Calculated properties

## Pd2Cu7Al2Sn (Imm2)
DFT-PBEsol results
density of states N(E) averaged over approximately E_F ± 0.4 eV: 0.338 states/eV per atom
mixing energy relative to Pd2Cu7Sn3 and Pd2Cu7Al3 in the Imm2 structure: 6.509 meV atom⁻¹

## Ba1 Mg4 Sr1 (F-43m)
SCAN+rVV10 results
density of states N(E) averaged over approximately E_F ± 0.4 eV: 0.793 states/eV per atom

## B2 Cu5 Pd5 (F-43m), neutral missing Pd atom (14-fold site), 24-atom supercell
DFT-PBEsol results
density of states N(E) averaged over approximately E_F ± 0.4 eV: 0.332 states/eV per atom

## Nb1 Pt2 Se3 Te3 (Cm)
rev-vdW-DF2 results
density of states N(E) averaged over approximately E_F ± 0.4 eV: 0.557 states/eV per atom

## Ga3 In3 P2 Sb4 (Cm), substitutional Cd on the In site (site 1 of 3), 1/9 substitution
r2SCAN+SOC results
density of states N(E) averaged over approximately E_F ± 0.4 eV: 0.127 states/eV per atom

## PdAu2In (P4/mmm), Hg substituting for Au, 1 in 16
DFT-r2SCAN results
density of states N(E) averaged over approximately E_F ± 0.4 eV: 0.388 states/eV per atom

## TaW3S5Se3 (Pm)
v2-sregTM results
density of states N(E) averaged over approximately E_F ± 0.4 eV: 0.226 states/eV per atom

## δ-Pd2Al3, substitutional Ti on the Pd site, 1/18 substitution
DFT-HSE06 results
density of states N(E) averaged over approximately E_F ± 0.4 eV: 0.240 states/eV per atom

## Al2 Cu1 Ni1 Pt2 Ti2 (P-4m2), substitutional Ga on the Ni site, 1/4 substitution
vdW-DF-cx results
density of states N(E) averaged over approximately E_F ± 0.4 eV: 0.568 states/eV per atom

## As2 In6 N1 Sb3 (Cm)
DFT (LDA) results
density of states N(E) averaged over approximately E_F ± 0.4 eV: 0.140 states/eV per atom

## Hf1 N6 Ti1 Zr4 (P4mm)
DFT-HSE06 results
density of states N(E) averaged over approximately E_F ± 0.4 eV: 0.300 states/eV per atom

## Ag1 Au1 Co2 Sn4 (P2/m), neutral missing Ag atom, 32-atom supercell
r2SCAN+rVV10 results
density of states N(E) averaged over approximately E_F ± 0.4 eV: 0.627 states/eV per atom

## Ca2 Ga4 In1 Zn3 (C222)
r2SCAN+SOC results
density of states N(E) averaged over approximately E_F ± 0.4 eV: 0.285 states/eV per atom

## NbMoS2Se2 (P-1), neutral Mo-on-Se antisite (next to 2 Mo and 1 Nb), 24-atom cell
DFT-HSE06 results
density of states N(E) averaged over approximately E_F ± 0.4 eV: 0.272 states/eV per atom

## Al6 Fe1 (Cmcm), substitutional Zr on the Al site (site 2 of 3), 1/24 substitution
MS-B86bl results
density of states N(E) averaged over approximately E_F ± 0.4 eV: 0.353 states/eV per atom

## V2Co2PtNi3 (I4mm)
DFT-HSE06 results
density of states N(E) averaged over approximately E_F ± 0.4 eV: 0.536 states/eV per atom
spin polarization ratio near the Fermi energy: -11.53 %
maximum atom-resolved spin moment: 2.180 μB